Simulation summary

compound  space group  case  functional  remark  electron affinity [eV]
Ni3Fr2S4 (110) surface  Fmmm  5.1 Å thick  DFT-r2SCAN  -  2.7
orthorhombic bismuth manganese trioxide (100) surface  -  5.6 Å thick  HISS  doubtful: this k-mesh is coarse for a metal  4.2
ordered Cd0.8Zn0.2Te (100) surface  I-4  5.1 Å thick  DFT-PBEsol  -  3.8
scandium oxide bromide  -  Lu replacing Sc (LuSc) in a sheet, 1 out of 8  HSEsol  doubtful  3.3
ZnHgBeTe3 (010) surface  Imm2  6.4 Å thick  DFT-r2SCAN  -  3.8
SnCdK2S4 (100) surface  C2  10.6 Å thick  HISS  -  3.4
BiSb3S2Te4  Pm  sheet, 1 monolayer  HSEsol  doubtful  4.3
La2NBi (100) surface  P4/nmm  9.5 Å thick  DFT-PBEsol  -  2.5
TiMn2S4 (010) surface  C2/m  6.6 Å thick  DFT-r2SCAN  doubtful  4.8
RhZrAs (110) surface  F-43m  4.3 Å thick  r²SCAN+rVV10  -  3.6
NaGaO2  I-42d  (110) surface, 7.3 Å film  MS1  -  2.9
Mg4ZnSe5  I-4m2  (100) surface, 8.3 Å film  BLYP  -  3.2
ordered Sn0.25Si0.25Ge0.5 (110) surface  Imm2  H-capped slab of thickness 3.9 Å  DFT-r2SCAN  -  2.7
BiAsS3 (010) surface  Pnma  7.5 Å thick  DFT-PBEsol  -  4.1
MgSr2Sb2 (100) surface  Cmc21  9.5 Å thick  DFT-r2SCAN  -  2.9
Ga2Mg2S2Se3  -  sheet  DFT-PBEsol  -  4.0